| Compound | Space group | Functional | Result |
|---|---|---|---|
| Ag4 Au2 Pd3 | C2/m | r²SCAN | Pd 4d PDOS at EF (states/eV/Pd atom) 0.27; Ag 4d PDOS at EF (states/eV/Ag atom) 0.038; Au 5d PDOS at EF (states/eV/Au atom) 0.073 |
| Ca1 Cu2 In2 | C2/m | r²SCAN | Ca 3d PDOS at EF (states/eV/Ca atom) 0.40; Cu 3d PDOS at EF (states/eV/Cu atom) 0.090; In 5s PDOS at EF (states/eV/In atom) 0.073; In 5p PDOS at EF (states/eV/In atom) 0.63 |
| Ca1 Ge1 N1 Ru2 | Cmcm | r²SCAN | Ca 3d PDOS at EF (states/eV/Ca atom) 0.25; Ru 4d PDOS at EF (states/eV/Ru atom) 0.85; Ge 4s PDOS at EF (states/eV/Ge atom) 0.041; Ge 4p PDOS at EF (states/eV/Ge atom) 0.19; N 2p PDOS at EF (states/eV/N atom) 0.23 |
| As2 Ni2 Y1 | I4/mmm | r²SCAN | Y 4d PDOS at EF (states/eV/Y atom) 0.34; Ni 3d PDOS at EF (states/eV/Ni atom) 0.39; As 4s PDOS at EF (states/eV/As atom) 0.023; As 4p PDOS at EF (states/eV/As atom) 0.19 |
| ordered Ga0.6Al0.4 | Fdd2 | r²SCAN | Ga 4s PDOS at EF (states/eV/Ga atom) 0.092; Ga 4p PDOS at EF (states/eV/Ga atom) 0.28; Al 3p PDOS at EF (states/eV/Al atom) 0.23 |
| Ca3Cu4Si4 | Immm | r²SCAN | Ca 3d PDOS at EF (states/eV/Ca atom) 0.38; Cu 3d PDOS at EF (states/eV/Cu atom) 0.18; Si 3p PDOS at EF (states/eV/Si atom) 0.65 |
| C1 La4 Sb2 | I4/mmm | r2SCAN+rVV10 | La 5d PDOS at EF (states/eV/La atom) 1.11; La 4f PDOS at EF (states/eV/La atom) 0.14; C 2p PDOS at EF (states/eV/C atom) 0.19; Sb 5s PDOS at EF (states/eV/Sb atom) 0.009; Sb 5p PDOS at EF (states/eV/Sb atom) 0.11 |
| Ba2 Ge1 Pt8 | Amm2 | r²SCAN | Ba 5d PDOS at EF (states/eV/Ba atom) 0.12; Pt 5d PDOS at EF (states/eV/Pt atom) 0.47; Ge 4s PDOS at EF (states/eV/Ge atom) 0.032; Ge 4p PDOS at EF (states/eV/Ge atom) 0.23 |
| Pd1 Ra4 | P2/m | r2SCAN+rVV10 | Ra 6d PDOS at EF (states/eV/Ra atom) 0.59; Pd 4d PDOS at EF (states/eV/Pd atom) 0.044 |
| LaSc3Ni8 | P3m1 | r²SCAN | La 5d PDOS at EF (states/eV/La atom) 0.50; La 4f PDOS at EF (states/eV/La atom) 0.064; Sc 3d PDOS at EF (states/eV/Sc atom) 0.49; Ni 3d PDOS at EF (states/eV/Ni atom) 0.60 |
| Ir2 Pd1 Rh9 | P4/mmm | r²SCAN | Rh 4d PDOS at EF (states/eV/Rh atom) 1.15; Ir 5d PDOS at EF (states/eV/Ir atom) 1.08; Pd 4d PDOS at EF (states/eV/Pd atom) 0.77 |
| ordered La2NBr0.5Cl0.5 | P-6m2 | r²SCAN | La 5d PDOS at EF (states/eV/La atom) 0.32; La 4f PDOS at EF (states/eV/La atom) 0.058; N 2p PDOS at EF (states/eV/N atom) 0.024; Br 4p PDOS at EF (states/eV/Br atom) 0.005; Cl 3p PDOS at EF (states/eV/Cl atom) 0.010 |